Crystal	Symmetry	Functional	Remark	Volume [Å³/atom]
AlAuCdS4	R3m	MACE-MPA-0 (machine-learned potential)	doubtful: it relaxed to a cell whose proportions differ from the given one's by over 8%	21.8
ordered W0.5Mo0.5O3	Pc	SevenNet-0 (machine-learned potential)	-	14.3